the second transition state in the aqueous cleavage of the Si-O bond of Si(OSiH3)2(NH2)-OSiH3 (a cluster model of silicon oxynitride) by water (3 further explicit waters, in pure water, associative path; at this point: Si-O breaks and H transfer) was studied in ωB97M-V/SMD//B3LYP-D4, where its WBI(Si–O_leaving) equals 0.10, its IAO atomic charge at the Si centre equals 1.91 e and its IAO-derived partial atomic charge on the O being displaced equals -1.05 e.
Within ωB97M-V/SMD//B3LYP-D4, the first transition state in the aqueous cleavage of the Si-O bond of Si(OH)3-OCH3 (a cluster model of deposited SiO2) by OH⁻ (3 further explicit waters, etchant at 1 mol/L, associative path; at this point: Si-O forms) is found to have a WBI(Si–O_leaving) of 0.65, an IAO atomic charge at the Si centre of 1.88 e, an IAO-derived partial atomic charge on the O being displaced of -0.78 e and a Wiberg bond index of the forming Si–O bond of 0.21.
the first intermediate in the aqueous cleavage of the Si-O bond of Si(OH)3-OH by HF2⁻ with NH4⁺ (3 further explicit waters, etchant at 1 mol/L, its parts already together, associative path; at this point: adduct) was studied in ωB97M-V/SMD//B3LYP-D4, where its WBI(Si–O_leaving) equals 0.54, its IAO atomic charge at the Si centre equals 1.92 e, its IAO-derived partial atomic charge on the O being displaced equals -0.87 e and its Si–F Wiberg index for the newly created bond equals 0.48.
Within ωB97M-V/SMD//B3LYP-D4, the third intermediate in the aqueous cleavage of the Si-O bond of SiF3-OSi(OH)3 (a cluster model of SiO2) by OH⁻ with N(CH3)4⁺ (3 further explicit waters, etchant at 1 mol/L, its parts already together, associative path; at this point: adduct) is found to have a WBI(Si–O_leaving) of 0.31, an IAO atomic charge at the Si centre of 1.94 e and an IAO-derived partial atomic charge on the O being displaced of -0.85 e.
the second intermediate in the aqueous cleavage of the Si-O bond of SiF3-OB(OH)2 (a cluster model of borosilicate glass) by HF with H3O⁺ (3 further explicit waters, etchant at 1 mol/L, its parts already together, associative path; at this point: adduct) was studied in ωB97M-V/SMD//B3LYP-D4, where its WBI(Si–O_leaving) equals 0.34, its IAO atomic charge at the Si centre equals 2.02 e and its IAO-derived partial atomic charge on the O being displaced equals -0.69 e.
Within ωB97M-V/SMD//B3LYP-D4, the transition state in the aqueous cleavage of the Si-O bond of Si(CH3)3-OSiH3 (a cluster model of a low-k organosilicate) by HF with acetic acid (3 further explicit waters, etchant at 1 mol/L, its parts already together, direct path with no adduct; at this point: Si-F forms, Si-O breaks and 2 H transfers) is found to have a WBI(Si–O_leaving) of 0.49, an IAO atomic charge at the Si centre of 1.53 e, an IAO-derived partial atomic charge on the O being displaced of -0.98 e and a Wiberg bond index of the forming Si–F bond of 0.22.
Within ωB97M-V/SMD//B3LYP-D4, the second transition state in the aqueous cleavage of the Si-O bond of Si(OH)3-OSi(OH)3 (a cluster model of SiO2) by water (helped by ethylenediamine) (3 further explicit waters, etchant at 1 mol/L, associative path; at this point: Si-O breaks) is found to have a WBI(Si–O_leaving) of 0.27, an IAO atomic charge at the Si centre of 1.87 e and an IAO-derived partial atomic charge on the O being displaced of -1.04 e.
the second reaction intermediate of Si-O bond breaking in the wet etching of SiO<sub>2</sub> by aqueous HF<sub>2</sub>⁻ (cluster model Si(OH)<sub>2</sub>F-OSi(OH)<sub>3</sub>) (3 further explicit waters, etchant at 1 mol/L, associative path; at this point: adduct) was studied in ωB97M-V/SMD//B3LYP-D4, where its WBI(Si–O_leaving) equals 0.39, its IAO atomic charge at the Si centre equals 1.97 e and its IAO-derived partial atomic charge on the O being displaced equals -0.90 e.
the second intermediate in the aqueous cleavage of the Si-O bond of Si(C3H7)(OH)2-OSiH3 (a cluster model of a low-k film or a silane's monolayer) by HF (3 further explicit waters, etchant at 1 mol/L, associative path; at this point: adduct) was studied in ωB97M-V/SMD//B3LYP-D4, where its WBI(Si–O_leaving) equals 0.31, its IAO atomic charge at the Si centre equals 1.83 e, its IAO-derived partial atomic charge on the O being displaced equals -0.85 e and its Si–F Wiberg index for the newly created bond equals 0.52.
Within ωB97M-V/SMD//B3LYP-D4, the second transition state in the aqueous cleavage of the Si-O bond of SiH2(OH)-OSiH3 (a cluster model of hydrogen silsesquioxane) by HF with H3O⁺ (3 further explicit waters, etchant at 1 mol/L, its parts already together, associative path; at this point: H transfer) is found to have a WBI(Si–O_leaving) of 0.49, an IAO atomic charge at the Si centre of 1.41 e and an IAO-derived partial atomic charge on the O being displaced of -0.99 e.
Within ωB97M-V/SMD//B3LYP-D4, the second intermediate in the aqueous cleavage of the Si-O bond of SiF3-OSi(OH)3 (a cluster model of SiO2) by H2PO4⁻ (3 further explicit waters, etchant at 1 mol/L, associative path; at this point: adduct) is found to have a WBI(Si–O_leaving) of 0.58, an IAO atomic charge at the Si centre of 1.95 e and an IAO-derived partial atomic charge on the O being displaced of -1.04 e.
Within ωB97M-V/SMD//B3LYP-D4, the second transition state in the aqueous cleavage of the Si-O bond of Si(OH)3-OGa(OH)2(H2O) (a cluster model of a silicate of Ga) by H3PO4 (3 further explicit waters, etchant at 1 mol/L, associative path; at this point: Si-O breaks) is found to have a WBI(Si–O_leaving) of 0.19, an IAO atomic charge at the Si centre of 1.92 e and an IAO-derived partial atomic charge on the O being displaced of -0.85 e.
the first-formed intermediate in the aqueous reaction of H<sub>3</sub>PO<sub>4</sub> with the SiO<sub>2</sub> model cluster SiF<sub>3</sub>-OSi(OH)F<sub>2</sub> that cleaves the silicon–oxygen bond (3 further explicit waters, etchant at 1 mol/L, associative path; at this point: adduct) was studied in ωB97M-V/SMD//B3LYP-D4, where its WBI(Si–O_leaving) equals 0.66, its IAO atomic charge at the Si centre equals 2.04 e and its IAO-derived partial atomic charge on the O being displaced equals -1.02 e.
Within ωB97M-V/SMD//B3LYP-D4, the first transition state in the aqueous cleavage of the Si-O bond of Si(OSiH3)2(NH2)-OSiH3 (a cluster model of silicon oxynitride) by water (3 further explicit waters, in pure water, associative path; at this point: Si-O forms and 3 H transfers) is found to have a WBI(Si–O_leaving) of 0.55, an IAO atomic charge at the Si centre of 1.81 e, an IAO-derived partial atomic charge on the O being displaced of -1.03 e and a Wiberg bond index of the forming Si–O bond of 0.49.
Within ωB97M-V/SMD//B3LYP-D4, the fourth transition state in the aqueous cleavage of the Si-O bond of Si(OH)2F-OSi(OH)3 (a cluster model of SiO2) by water (3 further explicit waters, in pure water, associative path; at this point: Si-O breaks) is found to have a WBI(Si–O_leaving) of 0.21, an IAO atomic charge at the Si centre of 1.97 e and an IAO-derived partial atomic charge on the O being displaced of -0.89 e.
the intermediate in the aqueous cleavage of the Si-O bond of Si(OH)3-OH by F⁻ (3 further explicit waters, etchant at 1 mol/L, associative path; at this point: adduct) was studied in ωB97M-V/SMD//B3LYP-D4, where its WBI(Si–O_leaving) equals 0.56, its IAO atomic charge at the Si centre equals 1.91 e, its IAO-derived partial atomic charge on the O being displaced equals -0.91 e and its Si–F Wiberg index for the newly created bond equals 0.46.
Within ωB97M-V/SMD//B3LYP-D4, the intermediate in the aqueous cleavage of the Si-O bond of Si(CH3)3-OSiH3 (a cluster model of a low-k organosilicate) by water (helped by ethylenediamine) (3 further explicit waters, etchant at 1 mol/L, associative path; at this point: adduct) is found to have a WBI(Si–O_leaving) of 0.41, an IAO atomic charge at the Si centre of 1.50 e and an IAO-derived partial atomic charge on the O being displaced of -1.02 e.
Within ωB97M-V/SMD//B3LYP-D4, the third intermediate in the aqueous cleavage of the Si-O bond of Si(OH)F2-OSiH3 (a cluster model of SiO2) by HF2⁻ (4 further explicit waters, etchant at 1 mol/L, associative path; at this point: adduct) is found to have a WBI(Si–O_leaving) of 0.39, an IAO atomic charge at the Si centre of 1.97 e and an IAO-derived partial atomic charge on the O being displaced of -0.85 e.
the fourth transition state in the aqueous cleavage of the Si-O bond of Si(NH2)2(OH)-OSiH3 (a cluster model of silicon oxynitride) by HF with H3O⁺ (3 further explicit waters, etchant at 1 mol/L, its parts already together, associative path; at this point: 2 H transfers) was studied in ωB97M-V/SMD//B3LYP-D4, where its WBI(Si–O_leaving) equals 0.55, its IAO atomic charge at the Si centre equals 1.83 e and its IAO-derived partial atomic charge on the O being displaced equals -1.00 e.
Within ωB97M-V/SMD//B3LYP-D4, the first transition state in the aqueous cleavage of the Si-O bond of SiF3-OSi(OH)2F (a cluster model of SiO2) by acid hydrolysis with H3O⁺ (3 further explicit waters, etchant at 1 mol/L, associative path; at this point: Si-O forms and H transfer) is found to have a WBI(Si–O_leaving) of 0.72, an IAO atomic charge at the Si centre of 2.09 e, an IAO-derived partial atomic charge on the O being displaced of -1.02 e and a Wiberg bond index of the forming Si–O bond of 0.25.
Within ωB97M-V/SMD//B3LYP-D4, the second transition state in the aqueous cleavage of the Si-O bond of Si(OH)3-OHf(OH)3 (a cluster model of a silicate of Hf) by HF2⁻ (3 further explicit waters, etchant at 1 mol/L, associative path; at this point: Si-O breaks) is found to have a WBI(Si–O_leaving) of 0.23, an IAO atomic charge at the Si centre of 1.93 e and an IAO-derived partial atomic charge on the O being displaced of -0.84 e.
Within ωB97M-V/SMD//B3LYP-D4, the second intermediate in the aqueous cleavage of the Si-O bond of Si(OSiH3)3-OH (a cluster model of SiO2) by HF2⁻ with NH4⁺ (3 further explicit waters, etchant at 1 mol/L, its parts already together, associative path; at this point: adduct) is found to have a WBI(Si–O_leaving) of 0.45, an IAO atomic charge at the Si centre of 1.90 e, an IAO-derived partial atomic charge on the O being displaced of -0.73 e and a Si–F Wiberg index for the newly created bond of 0.47.
Within ωB97M-V/SMD//B3LYP-D4, the intermediate in the aqueous cleavage of the Si-O bond of Si(OH)-O at a corner of the prism Si6O9, on the edge between its two triangles, whose other corners bear H (a cluster model of SiO2) by OH⁻ (3 further explicit waters, etchant at 1 mol/L, associative path; at this point: adduct) is found to have a WBI(Si–O_leaving) of 0.62, an IAO atomic charge at the Si centre of 1.86 e and an IAO-derived partial atomic charge on the O being displaced of -1.01 e.
Within ωB97M-V/SMD//B3LYP-D4, the third transition state in the aqueous cleavage of the Si-O bond of Si(OH)F2-OSiH3 (a cluster model of SiO2) by water (3 further explicit waters, in pure water, associative path; at this point: H transfer) is found to have a WBI(Si–O_leaving) of 0.45, an IAO atomic charge at the Si centre of 1.97 e and an IAO-derived partial atomic charge on the O being displaced of -0.91 e.